HSE12s gives orthorhombic Sn$_{2}$Rh$_{3}$CoSc$_{2}$ (Fmmm) a density of states within about 0.2 eV of the Fermi level of 0.375 states/eV per atom.